1. Zr2AgCuSi4 (P-4m2): revPBE (remark: doubtful) N(E) within ~0.4 eV of E_F 0.362 states/eV per atom
2. ordered Ta₀.₅Nb₀.₅C (P3m1), neutral vacant Ta site (VTa), supercell of 36 atoms: DFT-PBE N(E) within ~0.4 eV of E_F 0.586 states/eV per atom
3. Ta2W3CN4 (P-6m2), O substituting for N (next to 6 W), 8.33% O: DFT (r2SCAN) N(E) within ~0.4 eV of E_F 0.333 states/eV per atom
4. B2 TiRu (Pm-3m), neutral Ti vacancy, 32-atom cell: WC N(E) within ~0.4 eV of E_F 0.388 states/eV per atom
5. Zr2VSe6, sheet: DFT (LDA) N(E) within ~0.4 eV of E_F 0.457 states/eV per atom, spin polarization ratio near the Fermi energy 68.89 %, largest local magnetic moment (spin contribution) 1.174 μ_B
6. CuInO₄Sn (Imma): vdW-DF-cx N(E) within ~0.4 eV of E_F 0.252 states/eV per atom, spin polarization ratio near the Fermi energy -31.06 %, largest local magnetic moment (spin contribution) 0.190 μ_B
7. AsCuSiZr (P4/nmm), Hf replacing Zr (HfZr), x_Hf = 25%: DFT-PBE N(E) within ~0.4 eV of E_F 0.209 states/eV per atom
8. 1T-titanium diselenide (P-3m1): PBE+D3(BJ) N(E) within ~0.4 eV of E_F 0.318 states/eV per atom
9. PtPdNi2Si4 (Pm): r²SCAN+rVV10 N(E) within ~0.4 eV of E_F 0.283 states/eV per atom
10. MoGeSi (I4mm): DFT (r2SCAN) N(E) within ~0.4 eV of E_F 0.146 states/eV per atom
11. AuCuSn₂ (P-6m2), Pb replacing Sn (PbSn) (next to 6 Au), 1 out of 16: DFT-PBEsol (remark: doubtful) N(E) within ~0.4 eV of E_F 0.315 states/eV per atom
12. 1T-TaS2 (P-3m1), Br substituting for S, 1 in 18: PBE+D3(BJ) N(E) within ~0.4 eV of E_F 0.342 states/eV per atom
13. A15 trivanadium silicide (Pm-3n), neutral vacant Si site (Va_Si), supercell of 32 atoms: DFT (r2SCAN) (remark: doubtful: the average over energy may be far from the value at the Fermi level itself, and can even change the other way) N(E) within ~0.4 eV of E_F 1.159 states/eV per atom
14. YTiZr2 (P3m1), Lu substituting for Zr (site 2 of 6), 4.17% Lu: DFT (r2SCAN) N(E) within ~0.4 eV of E_F 1.151 states/eV per atom
15. CsCl-type HgLa (Pm-3m): DFT-PBE (remark: doubtful) N(E) within ~0.4 eV of E_F 1.135 states/eV per atom
16. scandium trialuminide (P4/mmm), Ge replacing Al (GeAl) (site 1 of 2), 4.17% Ge-doped, under -1.5% (001) epitaxial strain: DFT-PBE N(E) within ~0.4 eV of E_F 0.337 states/eV per atom